Calculated properties

We ran r2SCAN meta-GGA on cleavage through a sheet of Pt on Mo sites in the (100) plane of Mo in Im-3m (2.52 Pt per nm² or 1 per 4 primitive cells of the plane, neutral cell, cut between atomic planes 1.58 Å apart) (remark: not checked against measurements; r2SCAN probably overstates the clean faces' magnetism) and found that its change in rigid work of separation per Pt atom relative to the pure crystal is -2.23 eV, its peak tensile stress in unrelaxed cleavage is 37.8 GPa and its relative shift of the maximum traction from the pure-crystal value is -11.9 %.